Computed values

When slip by 1/2[1-10] on the (111) plane in aluminum antimonide (space group F-43m, #216) (shuffle set, 2% biaxial tensile strain in the slip plane) is calculated with r²SCAN, the length of the slip vector, b is 4.456 Å.
We ran r²SCAN with HSE06 band edges on the point defect Na_{i} in hexagonal lanthanum oxide (remark: a lower state may be missing; a further charge may be stable) and found that its most positive stable charge is 1 e and its lower end of the stable charge-state range is 0.00 e.
We ran r²SCAN+rVV10 on an N atom (bonded to 2 C, and to Cu of the surface) of intact adsorbed imidazole on bare Cu(111) surface (adsorbate coverage of 1.14 per nm²) and found that its shortest N–C bond length is 1.32 Å, its longest N–C bond is 1.38 Å, its length of the N-Cu bond to the substrate is 2.01 Å and its z − z(top heavy atom of the adsorbate-free surface) is 2.2 Å.
We ran HSE06 on r²SCAN geometries on heavily As-doped 4H-SiC (P6_3mc) with 6.25% substitution on the Si sublattice (3.0×10²¹ cm⁻³) (periodic neutral impurity centers of 3m symmetry, pseudo-cubic site with a first shell of 4 C, pristine r2SCAN lattice vectors, non-SOC calculation) (remark: not checked against measurements; another form is close in energy, and other methods may prefer it) and found that its doping-induced energy shift of the bottom level of the split CB edge manifold is -0.219 eV, its lowest-sublevel spectral weight of the split conduction band minimum (CBM) is 80 %, its shift with doping of the next-to-lowest level of the split conduction band minimum (CBM) is 0.007 eV and its CB-edge spectral weight in the 2nd-lowest split level is 15 %.
We ran RPBE + a Boltzmann size-effect model on LaOs2Si2 (space group I4/mmm, #139) (single-crystalline, specularity parameter p = 0, average over crystal orientations) (remark: not checked against measurements; its bulk resistivity comes from a calculation that missed its lab check) and found that its resistivity of a 5 nm wide square wire at 295 K is 56.2 μΩ·cm, its resistivity of a 10 nm wide square wire at 295 K is 38.6 μΩ·cm, its resistivity of a 20 nm wide square wire at 295 K is 29.8 μΩ·cm and its resistivity of a 50 nm wide square wire at 295 K is 24.9 μΩ·cm.
We ran r²SCAN on O on As's site with added H near the interface of Al2O3 on As-terminated In0.5Ga0.5As(001) (4.4 Å beneath the top (001) surface of In0.5Ga0.5As, As-terminated, in contact with Al2O3, interface 1) (remark: one site in one model; one charge is only metastable; its depth differs with its charge; the same calculation in HSE06 missed its lab check) and found that its E(+2/0) − E_V, with E_V of In0.5Ga0.5As is -0.04 eV.
We ran RPBE on r²SCAN+rVV10 geometries on one Cu atom on free-standing monolayer h-BN with a four-atom hole (one N and its three neighbours) whose 6 rim atoms each carry one H (remark: not checked against measurements) and found that its permeation barrier across the sheet, referenced to the landing site is 0.74 eV.
We ran harmonic transition-state theory on optB88-vdW//rev-vdW-DF2 on the reaction H2* + O* → OH* + H* on Ru(0001) (remark: the same calculation in rev-vdW-DF2 missed its lab check on barriers) and found that its log₁₀(k_1/s⁻¹), forward step, per site with θ = 1 for each adsorbed reactant, T = 200 °C is 1.1, its log₁₀(k_1/s⁻¹), forward step, per site with θ = 1 for each adsorbed reactant, T = 300 °C is 3.1, its log₁₀(k_1/s⁻¹), forward step, per site with θ = 1 for each adsorbed reactant, T = 400 °C is 4.5 and its log10(k_rev/s⁻¹) at 300 °C, per site at unit coverages is 4.3.
When the reactant complex of the gas-phase protolysis Ir(MeCp)(cod) + HCOOH → Ir(HCOO)(cod) + MeCpH (singlet; MeCpH: 1-methylcyclopentadiene, cod: 1,5-cyclooctadiene) is calculated with PW6B95-D3(BJ)//ωB97X-D3(BJ) (remark: not checked against measurements), the ΔH_298 with respect to the isolated reactants is -35.6 kJ mol⁻¹.
We ran r²SCAN on gallium arsenide (space group F-43m, #216) (under uniaxial compression along [111], all other stress components relaxed) (remark: past the first instability in r2SCAN) and found that its shortest interatomic distance d(Ga–As) at the highest stress for pairs that were neighbours before straining is 2.33 Å and its length of the longest original Ga–As bond at the stress maximum is 2.47 Å.
When gaseous AlOF2 (name: difluorooxoaluminium) is calculated with ωB97X-D3(BJ), the harmonic normal-mode frequency no. 1 of 6 counted from the lowest is 210 1/cm, the harmonic normal-mode frequency no. 2 of 6 counted from the lowest is 242 1/cm, the harmonic normal-mode frequency no. 3 of 6 counted from the lowest is 286 1/cm, the harmonic normal-mode frequency no. 4 of 6 counted from the lowest is 682 1/cm, the harmonic normal-mode frequency no. 5 of 6 counted from the lowest is 914 1/cm and the harmonic normal-mode frequency no. 6 of 6 counted from the lowest is 956 1/cm.
We ran r²SCAN with half a core hole on an O atom (of a hydroxyl; neighbours Zn at 2.08 Å (which has 4 O), In at 2.22 Å (6 O), In at 2.25 Å (6 O); H at 0.971 Å; 0.97 Å from the defect) at interstitial H (charge +1; as a hydroxyl; nearest metals In at 2.7 Å, Zn at 2.8 Å, In at 2.8 Å, In at 3.1 Å and In at 3.1 Å) in melt-quenched amorphous InGaZnO4 (quench rate 270 K/ps) (broadening of 1 eV, energy axis shifted so the ZnO peak matches experiment) (remark: such values missed their lab check; a learned potential made the glass; includes a lasting rearrangement of the glass) and found that its leading-edge position of the O K-edge XAS at σ_abs = 0.25 Mb is 533.75 eV, its center of mass of the O K-edge XAS spectrum between 528 and 548 eV is 539.92 eV, its O K-edge XAS peak position (1st of 2 peaks) is 539.3 eV and its energy position of oxygen K-edge XANES peak 2 of 2 is 545.8 eV.